Al$_{5}$P$_{2}$As$_{2}$N [R3m] by r2SCAN → minimum optical phonon frequency ω$_{min}$ at the Γ point (imaginary modes negative) 59.01 cm^-1
Zr$_{3}$HfCN$_{2}$ [Imm2], at the lattice parameters of HfNb$_{3}$CN$_{2}$ by mTASK → computed band gap E$_{g}$ 0.00 eV
Al$_{4}$BN$_{5}$ [R3m] by HSE06 → mean atomic volume 9.5 Å³ per atom
Ga$_{2}$TiZn [P4/mmm] by HSE03 → minimum optical phonon frequency ω$_{min}$ at the Γ point (imaginary modes negative) 150.9 cm^-1
AlIn$_{2}$As$_{2}$Sb [I$\bar{4}$m2], at p = 1.5 GPa by HSE06 → computed minimum direct band gap 0.904 eV
Sr$_{3}$PBr$_{3}$ [Pm$\bar{3}$m] by SG4 → hole effective mass (harmonic mean over directions) 0.380 m_e, Voigt–Reuss–Hill shear modulus 20.80 GPa, aggregate Young's modulus Y (VRH) 51.70 GPa, c$_{11}$ 82.84 GPa, c$_{12}$ 8.84 GPa
PtSrSi$_{3}$ [I4mm] by r2SCAN → mean atomic volume 18.5 Å³ per atom
AlMn$_{5}$ [P4/mmm] by PET-OMat-S (machine-learned potential) → Voigt–Reuss–Hill shear modulus 88.10 GPa, aggregate Young's modulus Y (VRH) 216.2 GPa, c$_{11}$ 213.5 GPa, c$_{12}$ 90.51 GPa, c$_{13}$ 100.5 GPa, c$_{33}$ 179.9 GPa
Rh$_{2}$FeZr$_{3}$ [P4/mmm] by LAK → magnetization M 0.22 μB/atom
AlPd$_{6}$Mo [P4/mmm] by PET-OMat-S (machine-learned potential) → bulk elastic modulus 169 GPa
Cd$_{5}$BeSe$_{2}$Te$_{4}$ [P3m1] by AM05 (remark: doubtful: the gap is so narrow that the bands may be inverted) → hole effective mass (harmonic mean over directions) 0.186 m_e
SnC$_{7}$Si$_{4}$ [P1] by GFN1-xTB (tight binding) → computed band gap E$_{g}$ 0.00 eV
PtY [Cmcm] by PBEsol → electronic density of states near the Fermi level (within about 0.2 eV) 0.689 states/eV per atom, average v$_{F}$ 4.710 10⁵ m/s, directionally averaged bare plasma frequency 4.986 eV, direction-averaged resistivity scaling figure of merit (ρ$_{0λ}$) 11.44 10⁻¹⁶ Ω m²
ordered Ga$_{0.8}$Al$_{0.2}$As [R3m] by optB88-vdW (remark: doubtful: it includes the strain energy of another functional's geometry) → formation energy -0.38 eV/atom
ScAgCuIn [F-43m] by SG4 → minimum optical phonon frequency ω$_{min}$ at the Γ point (imaginary modes negative) 106.8 cm^-1
PbCdSn2Se4 [C2/m], +3% biaxial strain in the (010) plane by PET-OMat-S (machine-learned potential) → strain energy 9.947 meV atom⁻¹, average in-plane normal stress (+ tensile, − compressive) 1.884 GPa